With r2SCAN with HSE06 band edges, we obtain for platinum replacing silicon in quartz (SiO2) [P3_221, no. 154] (remark: such peaks were too low in GaN) an emission peak if radiative (electron capture at charge 0) of 3.01 eV.
Calculations on the reaction H2* + F* → HF* + H* on Ru/Si-terminated CsCl-type RuSi(110) with harmonic transition-state theory on rev-vdW-DF2 (remark: this method missed its lab check on barriers) yield a log10 of the forward rate constant in s⁻¹ (200 °C, per site at unit coverages) of 2.9, a log10 of the forward rate constant in s⁻¹ (300 °C, per site at unit coverages) of 4.6, a log10 of the forward rate constant in s⁻¹ (400 °C, per site at unit coverages) of 5.8 and a log10 of the backward rate constant in s⁻¹ (300 °C, per site at unit coverages) of 9.4.
Calculations on H diffusion into the Si-terminated C54-TiSi2(111) surface (axes a < b < c, 1.5 H atoms/nm², from its most stable site up to 2.15 Å deep to that 2.15 to 4.3 Å deep) with rev-vdW-DF2 (remark: not checked against measurements; the clean surface is partly reconstructed) yield an overall barrier (without zero-point energy) of 0.52 eV, a zero-point correction to the barrier of -0.06 eV and a rate prefactor (300 °C) of 1.2e+13 s⁻¹.
Calculations on the gas-phase reaction RuCp2 + Si(OH)(NH2)3 → Ru(OSi(NH2)3)Cp + CpH (second reactant: a molecular model of a silanol on nitride; surface modeled: silicon nitride) with ωB97M-V//ωB97X-D3(BJ) (remark: not checked against measurements; the saddle lies below the separated products; another of the model's groups binds in the highest saddle, which may lie too low; part of the path wasn't followed, so the barrier may be higher) yield an activation enthalpy at 298 K (from separated reactants, singlet path) of 170.0 kJ/mol.
With r2SCAN with half a core hole, we obtain for an O atom (neighbours Ga at 1.80 Å (which has 4 O), In at 2.05 Å (6 O), In at 2.26 Å (5 O)) in amorphous In-Ga-Zn oxide (In:Ga:Zn = 1:2:1) (defect-free, quenched sample 4, 1 eV broadening, energy scale calibrated to ZnO's measured peak) (remark: such values missed their lab check; a learned potential made the glass) an onset of the O K-edge absorption (where the cross-section reaches 0.25 Mb) of 531.85 eV, a centroid of the O K-edge absorption (over 528 to 548 eV) of 538.62 eV, a peak energy of the O K-edge absorption (1st of 2 peaks) of 535.1 eV and a peak energy of the O K-edge absorption (2nd of 2 peaks) of 538.1 eV.
Calculations on the gas-phase reaction Al(OiPr)3 + H2O → Al(OH)(OiPr)2 + iPrOH with CCSD(T)//PBE0-D3(BJ) (remark: not checked against measurements) yield a reaction enthalpy at 298 K of 2.4 kJ/mol.
Calculations on the gas-phase dissociation tBuNHNH2 → tBu + N2H3 (parent molecule: tert-butylhydrazine) with ωB97M-V//ωB97X-D3(BJ) (remark: not checked against measurements) yield a bond dissociation energy at 0 K of 2.72 eV.
With RPBE//rev-vdW-DF2, we obtain for the reaction Ni(dmap)2* + H* → Ni(dmap)* + Hdmap* on Ni-terminated δ-Ni2Si(100) (axes b < a < c) (Hdmap: 1-dimethylamino-2-propanol, dmap: 1-dimethylamino-2-propoxide) (remark: this method puts whole depositions too far uphill) a reaction energy (each species adsorbed separately) of -1.71 eV.
With transition-state theory on r2SCAN+rVV10, we obtain for MoCl5 adsorbed on a full inhibitor layer of aniline (bound by aniline → C6H6N* + ½ H2; 1.9 per nm²), less one molecule per cell, on bare Ru(0001) (1.57 nm² cell, gas at 10 Pa) (remark: not checked against measurements; with estimated vibrations) a log10 of the equilibrium fractional coverage by the intact molecule, ignoring reactions (400 °C) of 0.0.
With rev-vdW-DF2 with HSE06 band edges, we obtain for cobalt at an interstitial site in c-Si (with the pure elements as reservoirs) (remark: a lower state may be missing; not checked against measurements) a formation energy with Fermi level in mid gap of 1.41 eV and a most stable charge with Fermi level in mid gap of 0.00 e.
Calculations on the reaction O-[C5H13O2Si]* + Hf(NMe2)4 → O-Hf(NMe2)3* + [C5H13O2Si]NMe2 (Hf(NMe2)4 = tetrakis(dimethylamido)hafnium) at a full inhibitor layer of trimethoxy(propyl)silane (bound by Si(nPr)(OMe)3 + H* → SiC5H13O2* + CH4O; 2.0 per nm²), less one molecule per cell, on amorphous WO3 with 4.1 OH per nm² (a model of tungsten's native oxide) (1.46 nm² cell) with HSE06-D3(BJ)//r2SCAN+rVV10 (remark: not checked against measurements; one patch of a glass that a learned potential made; the separated products may be too high) yield a reaction energy (from the separated reactants to the separated products) of -0.53 eV.
With ωB97M-V//r2SCAN+rVV10, we obtain for SF4 on H-terminated Si0.5Ge0.5(100)-(2×1), with one H per dimer atom (coverage 0.82 per nm², intact) (remark: not checked against measurements; one random arrangement of the alloy; at best metastable, as a reacted form is lower in r2SCAN+rVV10) an adsorption energy (negative if bound) of -0.31 eV.
Calculations on phosphorus replacing nitrogen in β-Si3N4 (on the N site with 3 Si neighbours at a mean 1.74 Å, net spin 1 μB at charge -1 and 0 μB at charge -2, in a metastable form at charge -1) with HISS (remark: one charge is never the lowest (negative U); such values missed their lab check) yield a relaxation energy (charge -1, from the geometry of charge -2) of 1.03 eV, a Huang Rhys factor (charge -1, from the geometry of charge -2) of 24, an effective phonon energy (charge -1, along the -1/-2 configuration coordinate) of 36 meV, a relaxation energy (charge -2, from the geometry of charge -1) of 1.16 eV, a Huang Rhys factor (charge -2, from the geometry of charge -1) of 24 and an effective phonon energy (charge -2, along the -1/-2 configuration coordinate) of 42 meV.
Calculations on gaseous SbH2F⁻ (doublet, anion of: fluorodihydridoantimony) with ωB97X-D3(BJ) yield a shortest Sb-H distance (center to ligand) of 1.712 Å, a longest Sb-H distance (center to ligand) of 1.810 Å, a Sb-F distance of 2.185 Å, a smallest F-Sb-H angle of 82 degrees, a largest F-Sb-H angle of 139 degrees and a H-Sb-H angle of 85 degrees.
Calculations on an ordered monolayer of the sulfonic acid C18H38O3S (R-SO3H → RSO3* + H*, R = octadecyl, H* on a surface anion) on bare monoclinic ZrO2(-111) (4.51 molecules per nm², 2 per cell) with rev-vdW-DF2 yield a number of gauche bonds in the tails of 0 per cell, a mean number of bonds to the surface of 1.5 per molecule and a mean bond length from the molecule's O to the surface's Zr of 2.21 Å.
With transition-state theory on rev-vdW-DF2//r2SCAN+rVV10, we obtain for the etch step (*C)3SiH + HF(g) + H2O(g) → (*C)3SiF + H2(g) + H2O(g) (HF replacing H, with H2O as the proton's relay) on 4H-SiC(0001) with a monolayer of H (one on each outermost Si atom) (0.98 nm² cell) (remark: r2SCAN+rVV10 missed its lab check on barriers; on the hexagonally stacked one of this polytype's two terraces) a log10 of the rate constant of crossing the barrier in s⁻¹ (from the adsorbed state, 25 °C) of -12.4, a log10 of the rate constant of crossing the barrier in s⁻¹ (from the adsorbed state, 250 °C) of -2.8 and a log10 of the rate constant of crossing the barrier in s⁻¹ (from the adsorbed state, 600 °C) of 2.1.
Calculations on an O atom (bonded to 3 In and 1 Zn; 2.83 Å from the defect) at an O vacancy holding one H (charge +1; as H on metal; the missing O was bonded to 2 In and 2 Zn; nearest metals Zn at 2.0 Å, Zn at 2.0 Å, In at 2.1 Å, Zn at 3.2 Å and Ga at 3.3 Å) in amorphous InGaZnO4 generated with a cooling rate of 270 K/ps with r2SCAN (remark: such values missed their lab check; a learned potential made the glass; includes a lasting rearrangement of the glass) yield a quadrupole coupling C_Q of ¹⁷O of 2.49 MHz and a field-gradient asymmetry η of 0.85.
With LAK on r2SCAN geometries, we obtain for a Ga atom (bonded to 4 O; 3.47 Å from the defect) at interstitial H (charge +1; as a hydroxyl; nearest metals Ga at 2.4 Å, Zn at 2.5 Å, Zn at 2.6 Å, Zn at 3.1 Å and Ga at 3.2 Å) in amorphous phase of In-Ga-Zn-O with 5:1:3 cation stoichiometry (remark: such values missed their lab check; a learned potential made the glass; includes a lasting rearrangement of the glass) a quadrupole coupling C_Q of ⁷¹Ga of 19.1 MHz.
With LAK + Boltzmann transport with a constant mean free path, we obtain for hexagonal Laves phase ScRu2 (r2SCAN structure) (remark: not checked against measurements) a transverse orbital magnetoresistance Δρ/ρ (averaged over three axes, with field times mean free path at 100 T nm) of 2.1 %, a transverse orbital magnetoresistance Δρ/ρ (averaged over three axes, with field times mean free path at 1000 T nm) of 52 %, a longitudinal orbital magnetoresistance Δρ/ρ (averaged over three axes, with field times mean free path at 100 T nm) of 0.93 % and a longitudinal orbital magnetoresistance Δρ/ρ (averaged over three axes, with field times mean free path at 1000 T nm) of 17 %.
Calculations on the aqueous cleavage of the Si-N bond of Si(NHSiH3)3-NH2 (a cluster model of silicon nitride) by NH2OH (by its O) (3 further explicit waters, etchant at 1 mol/L, associative path) with ωB97M-V/SMD//B3LYP-D4 (remark: this method missed its lab check) yield a Gibbs energy of the reactant complex relative to the separated reactants (25 °C) of 20.3 kJ/mol, a Gibbs energy of the first transition state relative to the separated reactants (Si-O forms, 25 °C) of 72.1 kJ/mol, a Gibbs energy of the intermediate relative to the separated reactants (adduct, 25 °C) of 14.7 kJ/mol, a Gibbs energy of the second transition state relative to the separated reactants (Si-N breaks, 25 °C) of 16.5 kJ/mol and a Gibbs energy of the product complex relative to the separated reactants (25 °C) of -18.5 kJ/mol.
Calculations on intermetallic Pt2CdZn [P4/mmm, no. 123] with PBEsol + Boltzmann transport with electron-phonon scattering (remark: the same calculation in r2SCAN missed its lab check) yield a phonon-limited resistivity at 295 K (along a) of 3.69 μΩ cm, a phonon-limited resistivity at 295 K (along c) of 2.53 μΩ cm, a phonon-limited resistivity at 295 K (from the conductivity's mean over directions) of 3.20 μΩ cm and an electron mean free path at 295 K, as ρλ over the phonon-limited resistivity of 35.3 nm.
With PBE0-D3(BJ)//ωB97X-D3(BJ), we obtain for the gas-phase dissociative electron attachment e⁻ + Mo(NtBu)2(NMe2)2 → Mo(NtBu)2(NMe2) + NMe2⁻ (remark: not checked against measurements) a thermochemical threshold energy at 0 K of 2.72 eV.
Calculations on Pd segregated at the Σ9 (114)[1-10] symmetric tilt grain boundary in bcc Mo (substituting on the most compressed Mo site, one solute atom per 0.84 nm²) with r2SCAN (remark: this method missed its lab check) yield a segregation energy from a substitutional site in bulk Mo (negative if bound) of -1.10 eV.
Calculations on a Cl atom (bonded to Zr, and to Si of the surface) of intact adsorbed ZrCl4 on bare NiSi(010), in the setting Pnma, whose b is the shortest axis (coverage 0.89 per nm²) with PBEsol ΔSCF on r2SCAN+rVV10 geometries (remark: not checked against measurements; the thin slab distorts; the surface is metastable, as it has a lower form; a bond of the surface opens) yield a core-level Cl 2p3/2 binding-energy shift (relative to Cl bonded to Zr in gaseous ZrCl4, after adding the adsorbate-free surface's work function) of -2.00 eV.